SCAN+rVV10 gives AlB4Sb3As2 in R3m a formation energy of 0.32 eV per atom. HSE06 predicts that La2Pd2Cu in C2/m has a theoretical VBM–CBM gap of 0.00 eV.